Computed values

| compound | space group | method | result |
|---|---|---|---|
| cubic BaCu4Sb12 | Im-3 | a learned potential, quasi-harmonic to first order, on a structure that the potential relaxed and DFT didn't | α_L (directional avg., 300 K, ML potential) 13.9 ×10⁻⁶ K⁻¹; linear thermal expansivity α averaged over 300–1000 K with a machine-learned force field 14.2 ×10⁻⁶ K⁻¹; MLIP-predicted mode-averaged Gruneisen parameter at T = 300 K 1.69; α_V K_T (300 K, ML potential) 2.74 MPa/K; MLIP-predicted coefficient of thermal expansion α_a at 300 K 13.9 ×10⁻⁶ K⁻¹; α_b (300 K, MLIP) 13.9 ×10⁻⁶ K⁻¹ |
| half-Heusler HfCoSb | F-43m | PET-OMAD, quasi-harmonic to first order (on a structure that the potential relaxed and DFT didn't) | α_L (directional avg., 300 K, ML potential) 8.3 ×10⁻⁶ K⁻¹; linear thermal expansivity α averaged over 300–1000 K with a machine-learned force field 8.7 ×10⁻⁶ K⁻¹; MLIP-predicted mode-averaged Gruneisen parameter at T = 300 K 1.62; MLIP-predicted coefficient of thermal expansion α_a at 300 K 8.3 ×10⁻⁶ K⁻¹; α_b (300 K, MLIP) 8.3 ×10⁻⁶ K⁻¹; coefficient of linear thermal expansion parallel to c at 300 K (machine learning force field) 8.3 ×10⁻⁶ K⁻¹ |